DFT results

[optB88-vdW//r²SCAN+rVV10] AlN(0001) with θ(NH2) = 0.75 and θ(NH3) = 0.25 per top-layer Al atom, reaction N-H* + MoO2Cl2 → N-MoOCl2(OH)*, surface cell area 1.00 nm² (remark: r2SCAN+rVV10 missed its lab check on barriers; a higher saddle may lie on the way; includes a surface proton's move; other bonds change too; the polar slab has an unscreened field): ΔE‡ (from the adsorbed state) = 0.40 eV
[optB88-vdW//r²SCAN+rVV10] clean ruthenium (0001) surface, reaction C4H10O3P* + H2O → BuPO3H2 + OH* at a full inhibitor layer of butylphosphonic acid (bound by BuPO3H2 → PC4H10O3* + ½ H2; 5.7 per nm²), surface cell area 1.57 nm² (remark: r2SCAN+rVV10 missed its lab check on layers' densities and losses; a higher saddle may lie on the way; a lower path may exist; includes a rearrangement of the surface): ΔE‡ (from the adsorbed state) = 1.76 eV